Computed values

* SrAl2O4 (P21/c): r²SCAN, of the electrons alone, at long wavelengths refr. index 1.665, birefringence magnitude 0.021 [measured: SrAl2O4 (P21): refractive index = 1.663 (at 589 nm, greatest principal value)]
* Mg2 O3 Sr1 (Immm, no. 71): r²SCAN, of the electrons alone, at long wavelengths refr. index 1.809, birefringence magnitude 0.038
* boron subarsenide (B$_{6}$As): r²SCAN, of the electrons alone, at long wavelengths refr. index 2.721, birefringence magnitude 0.026
* Ge1 Mn1 O4 Zn1 (Pnma, no. 62): HSE06, of the electrons alone, at long wavelengths refr. index 1.872, birefringence magnitude 0.079
* N2 O1 Si2 (Cmc2$_{1}$, no. 36): HSE06, of the electrons alone, at long wavelengths refr. index 1.769, birefringence magnitude 0.102 [measured: refractive index = 1.855 (sinoite, at 589 nm, greatest principal value)]
* moganite (SiO$_{2}$) (C2/c, no. 15): r²SCAN, of the electrons alone, at long wavelengths refr. index 1.541, birefringence magnitude 0.012 [measured: SiO2 (amorphous): refractive index = 1.46 (infrared); SiO2 (quartz, P3121): size of the birefringence = 0.009 (amethyst quartz)]
* Rb3As2Cl9 (Pnma): r²SCAN, of the electrons alone, at long wavelengths refr. index 1.952, birefringence magnitude 0.020
* Cu16 Fe1 O24 Sr7 (Cm, no. 8): HSE06, on the structure from r²SCAN+U, of the electrons alone, at long wavelengths refr. index 2.162, birefringence magnitude 0.582
* AgAuCl4 (C2/c): r²SCAN, of the electrons alone, at long wavelengths refr. index 2.135, birefringence magnitude 0.403
* γ-Y$_{2}$Si$_{2}$O$_{7}$: r²SCAN, of the electrons alone, at long wavelengths refr. index 1.757, birefringence magnitude 0.055 [measured: Y2Si2O7 (phase not stated): refractive index = 1.744 (at 589 nm, greatest principal value)]
* Al1 Au1 S4 Zn2 (I-42m, no. 121): r²SCAN, of the electrons alone, at long wavelengths refr. index 2.465, birefringence magnitude 0.052
* Hf1 S4 Sr2 (Pbam, no. 55): r²SCAN, of the electrons alone, at long wavelengths refr. index 2.321, birefringence magnitude 0.199
* Be15FeO16 (Cm): HSE06, on the structure from r²SCAN, of the electrons alone, at long wavelengths refr. index 1.749, birefringence magnitude 0.023
* Hg8 Mg7 O16 Pb1 (C2/m, no. 12): r²SCANh, of the electrons alone, at long wavelengths refr. index 2.200, birefringence magnitude 0.266
* scheelite-type CaMoO$_{4}$ (I4$_{1}$/a, no. 88): r²SCAN, of the electrons alone, at long wavelengths refr. index 1.935, birefringence magnitude 0.003 [measured: refractive index = 1.97 (powellite, at 589 nm, anisotropic crystal), size of the birefringence = 0.011 (powellite, at 589 nm)]
* pyrite-type CdSe$_{2}$: r²SCAN, of the electrons alone, at long wavelengths refr. index 2.980, birefringence magnitude 0.000